Calculated properties

gallium(III) phosphide (GaP), interstitial hydrogen atom (H$_{\mathrm{i}}$), spin magnetic moments of 1 and 0 μB in charge states 0 and -1, respectively, metastable in charge state -1
functional: HISS + one-dimensional multiphonon theory with HSE06 coupling
remark: one charge is never the lowest (negative U); such values missed their lab check badly, and real capture can be far faster
direct non-radiative multiphonon capture cross-section for electrons at 300 K, defect initially in charge state 0: 2.3e-16 cm²

quartz (silicon dioxide) (P3$_{2}$21, #154), complex formed by carbon incorporated on the silicon sublattice and an interstitial hydrogen atom (C$_{\mathrm{Si}}$–H$_{\mathrm{i}}$), spin magnetic moments of 0 and 1 μB in charge states +1 and 0, respectively, metastable in charge state 0
functional: r2SCAN + one-dimensional multiphonon theory with HSE06 coupling
remark: one charge is never the lowest (negative U); one vibration describes it poorly; from an extrapolated curve; other routes probably dominate; such values missed their lab check badly, and real capture can be far faster
direct non-radiative multiphonon capture cross-section for electrons at 300 K, defect initially in charge state +1: 4.2e-14 cm²

monoclinic HfO2 (P21/c), Ti on Hf's site next to a vacancy of O, on the O site with 3 Hf neighbours at a mean 2.08 Å, net spin 2 μB at charge 0 and 1 μB at charge -1, in a metastable form at charge -1
functional: HISS + one-dimensional multiphonon theory with HSE06 coupling
remark: such values missed their lab check badly, and real capture can be far faster
direct non-radiative multiphonon capture cross-section for electrons at 300 K, defect initially in charge state 0: 6.4e-17 cm²

4H-carborundum, complex formed by germanium incorporated on the silicon sublattice and sulfur incorporated on the carbon sublattice (Ge$_{\mathrm{Si}}$–S$_{\mathrm{C}}$), hexagonal-site C plus hexagonal-site Si, spin moment 0 μB at q = +2, 1 μB at q = +1
functional: DD-r2SCAN + one-dimensional multiphonon theory with HSE06 coupling
remark: the pair isn't bound at some charges; from an extrapolated curve; near or past the s-wave limit, so it only shows fast capture; such values missed their lab check badly, and real capture can be far faster
direct non-radiative multiphonon capture cross-section for electrons at 300 K, defect initially in charge state +2: 1.1e-13 cm²

β-trisilicon tetranitride, complex formed by germanium incorporated on the silicon sublattice and hafnium incorporated on the silicon sublattice (Ge$_{\mathrm{Si}}$–Hf$_{\mathrm{Si}}$), spin magnetic moments of 1 and 0 μB in charge states -1 and -2, respectively, metastable in charge state -2
functional: HSE06 + one-dimensional multiphonon theory
remark: one charge is never the lowest (negative U); such values missed their lab check badly, and real capture can be far faster
direct non-radiative multiphonon capture cross-section for electrons at 300 K, defect initially in charge state -1: 8.5e-18 cm²
direct non-radiative multiphonon capture cross-section for electrons at 150 K, defect initially in charge state -1: 8.9e-19 cm²
direct non-radiative multiphonon capture cross-section for electrons at 450 K, defect initially in charge state -1: 2.6e-17 cm²
C$_{n}$ (300 K, direct multiphonon capture, defect charge q = -1 before capture): 1.2e-10 cm³/s
E$_{σ}$ for electron capture near 300 K, initial charge state q = -1: 0.08 eV